Calculated properties

At the PET-OMat-S (machine-learned potential) level, Rb3Cl2Br (P-3m1) shows a shear modulus (Hill average) of 7.02 GPa, a Young's modulus (Hill average) of 18.24 GPa, an elastic constant C11 of 25.07 GPa, an elastic constant C12 of 9.25 GPa, an elastic constant C13 of 12.87 GPa and an elastic constant C33 of 17.35 GPa. At the DFT-PBEsol level, chalcopyrite MgSiP2 shows a shear modulus (Hill average) of 32.04 GPa, a Young's modulus (Hill average) of 84.24 GPa, an elastic constant C11 of 123.8 GPa, an elastic constant C12 of 54.76 GPa and an elastic constant C13 of 65.46 GPa. According to DFT-PBEsol, Hf2GeSiO8 (I-4m2, no. 119) has a shear modulus (Hill average) of 97.62 GPa, a Young's modulus (Hill average) of 255.2 GPa, an elastic constant C11 of 396.8 GPa, an elastic constant C12 of 77.70 GPa and an elastic constant C13 of 147.3 GPa. At the PET-OMat-S (machine-learned potential) level, ScInGaBN4 (P2/m) shows a shear modulus (Hill average) of 41.53 GPa and a Young's modulus (Hill average) of 110.8 GPa. At the DFT-PBEsol level, ordered AlP0.5As0.5 (P-4m2, no. 115) (with the lattice vectors of Ga2PAs) shows a shear modulus (Hill average) of 42.56 GPa, a Young's modulus (Hill average) of 109.3 GPa, an elastic constant C11 of 150.4 GPa, an elastic constant C12 of 37.93 GPa and an elastic constant C13 of 65.45 GPa. According to SevenNet-0 (machine-learned potential), MnCu2 (Pnma, no. 62) (remark: doubtful: it relaxed to a cell whose proportions differ from the given one's by over 8%) has a shear modulus (Hill average) of 19.01 GPa and a Young's modulus (Hill average) of 52.93 GPa. At the r2SCAN+rVV10 level, ordered Ga0.5Al0.5Bi (P-4m2, no. 115) (with the lattice vectors of GaAlSb2) (remark: doubtful) shows a shear modulus (Hill average) of 19.91 GPa, a Young's modulus (Hill average) of 54.49 GPa, an elastic constant C11 of 96.62 GPa, an elastic constant C12 of 52.18 GPa, an elastic constant C13 of 58.75 GPa and an elastic constant C33 of 89.42 GPa. In experiments on GaAs (F-43m), the Young's modulus is 119 GPa (single crystal). In experiments on GaAs (phase not stated), the shear modulus is 46.6 GPa (isotropic average). According to PET-OMAD-S (machine-learned potential), rock salt GaAs has a shear modulus (Hill average) of 24.22 GPa, a Young's modulus (Hill average) of 65.70 GPa and an energy relative to the zinc blende structure of 263.6 meV/atom. According to MACE-MPA-0 (machine-learned potential), 2H-Si0.5Ge0.5 has a shear modulus (Hill average) of 46.44 GPa, a Young's modulus (Hill average) of 116.0 GPa and an energy relative to the Imm2 structure of 11.39 meV/atom. According to MACE-MPA-0 (machine-learned potential), Fe3Ni3AsP2 (Pm, no. 6) has a shear modulus (Hill average) of 62.29 GPa and a Young's modulus (Hill average) of 165.8 GPa. At the PET-OMat-S (machine-learned potential) level, Fe3Co2 (C2/m) shows a shear modulus (Hill average) of 88.91 GPa and a Young's modulus (Hill average) of 228.1 GPa. According to MACE-MPA-0 (machine-learned potential), MgSnN2 (P3m1, no. 156) has a shear modulus (Hill average) of 53.38 GPa, a Young's modulus (Hill average) of 138.9 GPa, an elastic constant C11 of 201.4 GPa, an elastic constant C12 of 98.30 GPa, an elastic constant C13 of 68.05 GPa and an elastic constant C33 of 181.7 GPa. Experiment gives Sn3N4 (γ, spinel, Fd-3m) a shear modulus of 64 GPa (nanoindentation). At the DFT-PBEsol level, Sn3N4 (I-43d, no. 220) shows a shear modulus (Hill average) of 40.10 GPa, a Young's modulus (Hill average) of 102.4 GPa and an energy relative to the P63/m structure of 7.53 meV/atom. According to DFT-PBEsol, SnSi2 (Cm, no. 8) has a shear modulus (Hill average) of 43.05 GPa and a Young's modulus (Hill average) of 107.1 GPa. At the PET-MAD-S 1.6+D3(BJ) (machine-learned potential) level, ordered Sn0.5Si0.5O2 (P-42_1m, no. 113) (with the lattice vectors of SnGeO4) shows a shear modulus (Hill average) of 113.8 GPa, a Young's modulus (Hill average) of 273.0 GPa, an elastic constant C11 of 219.8 GPa, an elastic constant C12 of 65.26 GPa, an elastic constant C13 of 113.6 GPa and an elastic constant C33 of 440.3 GPa. According to SevenNet-0 (machine-learned potential), HgGeO3 (C2/m) (remark: doubtful: it relaxed to a cell whose proportions differ from the given one's by over 8%) has a shear modulus (Hill average) of 29.47 GPa, a Young's modulus (Hill average) of 80.52 GPa, a Poisson's ratio (Hill average) of 0.366, a longitudinal speed of sound in a polycrystal of 4.116 km/s, a transverse speed of sound in a polycrystal of 1.893 km/s and an elastic Debye temperature of 270.3 K.